DFT results

compound; space group; system; functional; E_vac − E_VBM [eV]
GaAlN2; P3m1; (11-20) surface, 4.8 Å film; DFT (PBEsol); 5.52